DFT results

FrRbMnF₆ in F4̄3m, no. 216, neutral Fr vacancy, 36-atom cell by HLE17 -> net spin moment of the cell 11 μB, largest spin moment on one atom 2.806 μB
CuAlBr₄ in P4̄2c, no. 112, Zn-for-Al substitution, 1 in 4 by PBEsol (remark: doubtful) -> net spin moment of the cell 0.999 μB
SnN₂ in Pa3̄, no. 205, neutral N vacancy, 24-atom cell by SOGGA (remark: doubtful) -> net spin moment of the cell 0.142 μB, largest spin moment on one atom 0.019 μB
AgAl3As2Se2 in P-4m2, Sn substituting for As, 1 in 8 by r2SCAN+D3(BJ)-ATM (remark: doubtful) -> net spin moment of the cell 0.333 μB, largest spin moment on one atom 0.069 μB
Li2BaMnV2O8 in P-3, neutral V-on-Li antisite, 42-atom cell by r2SCAN+rVV10 -> net spin moment of the cell 19 μB, largest spin moment on one atom 4.309 μB
P₂S₇ in P1̄, no. 2, neutral P vacancy (site 1 of 2), 36-atom cell by vdW-DF-C09 -> net spin moment of the cell 1 μB, largest spin moment on one atom 0.372 μB
Ge2N2O in Cmc21, Au substituting for Ge, 1 in 12 by r2SCAN -> net spin moment of the cell 1 μB, largest spin moment on one atom 0.282 μB
Cr₂TaNbC₄ in R3̄m, no. 166, Hf-for-Nb substitution, 1 in 4 by HSE06 (remark: doubtful: the cells may differ in a second way, such as a distortion that only some of them made, so their differences needn't come from the stated change) -> net spin moment of the cell 20.82 μB
Ba₃NiO₄ in R3̄c, no. 167, Cl-for-O substitution (next to 6 Ba), 1 in 16 by r2SCAN+rVV10 -> net spin moment of the cell 7 μB
Mg2ZnWO6 in R3, Ga substituting for Mg (site 2 of 2), 1 in 8 by PBEsol (remark: doubtful: the cell isn't fully relaxed) -> net spin moment of the cell 0.098 μB, largest spin moment on one atom 0.014 μB
CaBi₂S₄, neutral Bi vacancy in a sheet, 28-atom cell by PBEsol -> net spin moment of the cell 1 μB, largest spin moment on one atom 0.317 μB
PbCd₃S₄ in Pm, no. 6, neutral Cd vacancy (site 1 of 3), 32-atom cell by PBEsol (remark: doubtful: the moment doesn't fit the electron count, so bands are partly filled on this k-mesh) -> net spin moment of the cell 1.88 μB, largest spin moment on one atom 0.402 μB
ordered InP₀.₅As₀.₅ in P3m1, no. 156, Si-for-P substitution (site 3 of 4), 1 in 12 by r2SCAN (remark: doubtful) -> net spin moment of the cell 0.211 μB, largest spin moment on one atom 0.030 μB
Ca₃AsP₂ in P6̄2m, no. 189, Si-for-As substitution, 1 in 6 by r2SCAN (remark: doubtful) -> net spin moment of the cell 0.500 μB, largest spin moment on one atom 0.097 μB
LiNbO3-type ZnGeO3 in R3c, Cu substituting for Zn, 1 in 8 by r2SCAN -> net spin moment of the cell 1 μB, largest spin moment on one atom 0.680 μB
double perovskite LiLa₂MoO₆, S-for-O substitution (site 2 of 3), 1 in 24 by r2SCAN+rVV10 -> net spin moment of the cell 4 μB, largest spin moment on one atom 0.546 μB